First-principles data

Task: estimate the r2SCAN result for hexagonal AuS₇SnTb₃ in P6₃.
Answer: formation enthalpy -1.61 eV atom⁻¹